formula, symmetry, system, theory, remark, result
Ag2H2F5, Immm, -, optPBE-vdW, -, density of states within about 0.2 eV of the Fermi energy 0.555 states/eV per atom
Hf2Sn, I4/mmm, "(001) surface, 14.4 Å film", vdW-DF-C09, -, electron work function 3.43 eV
gamma-indium monoselenide, -, "Al at the In position (Al_In) (site 2 of 2), 1/14 substitution", r²SCAN+D3(BJ), -, lattice constant a 3.999 Å; c-axis length 25.42 Å; mean distance between the dopant and its 4 nearest neighbours 2.495 Å; relative variation of the volume per atom -1.068 %
Sr4PSbICl, P2/m, -, HSE, -, ρ_calc 3.847 g/cm^3; average distance from each atom to its closest neighbor 3.171 Å; lattice constant a 8.146 Å; lattice parameter b 4.644 Å; c-axis length 8.109 Å; interaxial angle β in the conventional cell 110.5 deg
Bi2AgO3F, "P2_1/m, monoclinic", -, HSE, -, volume 17.0 Å³ per atom
Tl2ScRbCl6, "R3, rhombohedral", "Co at the Tl position (Co_Tl) (site 1 of 2), 1/6 substitution", BEEF-vdW, -, net spin magnetic moment per cell 2 μB; highest spin moment of any atom 1.902 μB
Sn4CuCo2, "R-3m, rhombohedral", -, GGA-PBEsol, without LO-TO splitting, top zone-centre optical mode 224 cm^-1
ordered ZnS0.25Se0.75, "P3m1, trigonal", -, r²SCAN+D3(BJ)-ATM, -, volume 21.7 Å³ per atom
(001)-oriented CuHf2Ge surface, "P2_1/m, monoclinic", slab thickness = 14.0 Å, HSEsol, -, density of states within about 0.2 eV of the Fermi energy 0.548 states/eV per atom
Ge2Si, P-3m1, "(10-10) surface, 10.3 Å film, hydrogen-capped", r²SCAN, -, calculated E_gap 1.32 eV
(001)-oriented tetragonal cesium superoxide surface, -, slab thickness = 17.9 Å, GGA-PBEsol, -, density of states within about 0.2 eV of the Fermi energy 2.254 states/eV per atom
ordered SrTa0.5Nb0.5O3, "Fm-3m, cubic", -, HSEsol, -, calculated E_gap 0.00 eV
BiSn3Cu2Au2, "P3m1, trigonal", -, r²SCAN+rVV10, -, density of states within about 0.4 eV of the Fermi energy 0.397 states/eV per atom
ordered Zn0.5Cd1.5As2O7, "P1, triclinic", -, r²SCAN, -, mean separation ⟨d⟩ between cadmium and its 5 closest neighbors 2.286 Å
AuSeO4, I-4, -, GGA-PBEsol, -, volume 14.8 Å³ per atom
La8SiBi5, "I-4, tetragonal", "neutral O in an interstitial position (O_i), 28 atoms/cell", optPBE-vdW, -, density of states within about 0.4 eV of the Fermi energy 0.841 states/eV per atom